{"formula": "Pt9Al2Ge", "sg": "P-3m1", "xc": "SevenNet-l3i5 (machine-learned potential)", "elastic stiffness coefficient c44 [GPa]": 53.87, "VRH Poisson's ratio": 0.368, "isotropic aggregate V_P [km/s]": 4.169, "polycrystalline transverse sound velocity [km/s]": 1.906, "θ_D^el [K]": 257.9}
{"formula": "half-Heusler TaFeSb", "sg": "F-43m", "xc": "LDA", "effective mass of electrons [m0]": 0.33}
{"formula": "AlPO4", "sg": "I-4", "xc": "GGA-PBE", "formation energy per atom [eV atom⁻¹]": -2.69, "experimental value": "AlPO4 (phase not stated): formation enthalpy = -2.9949 eV/atom (single crystal, 298 K)"}
{"formula": "monoclinic C₂SiN₄", "sg": "Cc", "xc": "GGA-PBE", "remark": "doubtful", "formation energy per atom [eV atom⁻¹]": 0.29}
{"formula": "orthorhombic CSi₇", "sg": "Amm2", "xc": "GGA-PBEsol", "D(E) averaged from about 0.2 eV below to about 0.2 eV above E_F [states/eV per atom]": 0.110, "Voigt–Reuss–Hill shear modulus [GPa]": 62.12, "VRH-averaged elastic modulus E [GPa]": 155.0, "VRH Poisson's ratio": 0.247, "theoretical Vickers hardness (H_v, empirical model) [GPa]": 9.380, "isotropic aggregate V_P [km/s]": 8.598}
{"formula": "tetragonal TiCoNiAl", "sg": "P4mm", "xc": "r²SCAN", "D(E) averaged from about 0.2 eV below to about 0.2 eV above E_F [states/eV per atom]": 0.442, "Fermi-surface average of v_F [10⁵ m/s]": 4.242, "spin polarisation in the vicinity of the Fermi level [%]": 38.09, "largest single-site spin moment (m_max) [μB]": 1.254}
{"formula": "MoB2", "sg": "P63/mmc", "xc": "r²SCAN", "D(E) averaged from about 0.4 eV below to about 0.4 eV above E_F [states/eV per atom]": 0.272}
{"formula": "RbPb2O6I", "sg": "Fm-3m", "xc": "optB88-vdW", "effective mass of electrons [m0]": 0.39}
{"formula": "HfVO4", "sg": "Cmmm", "case": "-0.5% uniaxial strain along [001]", "xc": "GGA-PBE", "volume [Å³/atom]": 11.4}
{"formula": "LaScO3", "sg": "P3m1", "case": "at 8 GPa", "xc": "GGA-PBE", "effective mass of electrons [m0]": 1.08}
{"formula": "monoclinic NbVO₅", "sg": "Cm", "case": "+1.5% biaxial strain parallel to (001)", "xc": "GGA-PBEsol", "calculated band gap E_g [eV]": 1.63}
{"formula": "trigonal Au₃In₂", "sg": "P-3m1", "case": "+0.5% [11-20] uniaxial strain", "xc": "GGA-PBE", "D(E) averaged from about 0.2 eV below to about 0.2 eV above E_F [states/eV per atom]": 0.296, "strain energy E_s [meV atom⁻¹]": 0.020, "σ_uniaxial (tensile > 0) [GPa]": 0.009}